First-principles data

| Formula | Symmetry | Case | Method | Remark | E − E(Immm ordering) [meV per atom] |
|---|---|---|---|---|---|
| monoclinic Ti2VCN2 | C2 | Imm2 order | r²SCAN | doubtful: it includes the strain energy of another functional's geometry | -3.207 |
| orthorhombic SiGe3O8 | Pmmm | - | RPBE | - | 9.013 |
| orthorhombic Hf3SiO8 | Cmmm | Pmmm order | r²SCAN | - | -5.701 |
| monoclinic Hf2TiN3 | C2/c | - | WC | doubtful: it includes the strain energy of another functional's geometry | -0.817 |
| ZrTi2N3 | C2/c | - | LDA | doubtful: it includes the strain energy of another functional's geometry | 0.035 |
| GeSi3O8 | Pmmm | - | PBE0 | doubtful: it includes the strain energy of another functional's geometry | 7.803 |
| orthorhombic Bi2TaSbO8 | Cmmm | - | MACE-MPA-0 (machine-learned potential) | - | -0.247 |
| monoclinic YSc2N3 | C2/c | - | PBE | doubtful: it includes the strain energy of another functional's geometry | -0.176 |
| orthorhombic Sn3SiO8 | Cmmm | - | MACE-MPA-0+D3(BJ) (machine-learned potential) | - | -16.69 |